Simulation summary

formula; symmetry; functional; volume per atom [Å^3/atom]
orthorhombic GeSn3O8; Pmmm, No. 47; PBEsol; 11.5